* Sn4Se3S5, sheet: DFT (LDA) (remark: doubtful: the cell and its end members may not have kept one structure) mixing energy relative to isostructural SnSe2 and SnS2 sheets 6.167 meV/atom